Calculated properties

| Formula | Space group | Case | Theory | Result |
|---|---|---|---|---|
| Y3Au2Zn4 | C2/m | - | r2SCAN | Au-site Vzz 39.9 ×10²¹ V/m²; quadrupole asymmetry parameter for gold 0.01; Au quadrupolar coupling constant CQ (absolute value) 528 MHz; highest zero-field quadrupole resonance frequency of the Au nuclei 264 MHz |
| BaLaAu2 | P4/mmm | 197Au Mössbauer spectrum | r2SCAN | QS(Au) -0.97 mm/s; Au-site Vzz -9.16 ×10²¹ V/m²; quadrupole asymmetry parameter for gold 0.00 |
| La3Au3Sb4 | I-43d | 197Au Mössbauer resonance | r2SCAN+rVV10 | QS(Au) -0.28 mm/s; Au-site Vzz -2.65 ×10²¹ V/m²; quadrupole asymmetry parameter for gold 0.00 |
| ZrSiO4 | I41/amd | - | r2SCAN | hole polaron effective mass 8.0 m0 |
| CaIrF6 | R-3 | - | r2SCAN | Ir quadrupolar coupling constant CQ (absolute value) 908 MHz; highest zero-field quadrupole resonance frequency of the Ir nuclei 454 MHz |
| Fe2Rh4GaAl | P4/mmm | - | r2SCAN+SOC | MAE per unit volume -0.26 MJ/m³; anisotropy energy E_ani -0.086 meV per magnetic atom |
| Nb8Au | I4/mmm | 197Au Mössbauer resonance | r2SCAN | QS(Au) 1.49 mm/s; Au-site Vzz 14.1 ×10²¹ V/m²; quadrupole asymmetry parameter for gold 0.00 |
| Ni2FeSe4 | C2/m | - | r2SCAN+SOC | mL(Ni) with the spin axis along [1 0 −0.18] 0.051 Bohr magnetons; mL(Fe) with the spin axis along [1 0 −0.18] 0.086 Bohr magnetons; μ_orb of Fe (spins ∥ b) 0.075 Bohr magnetons |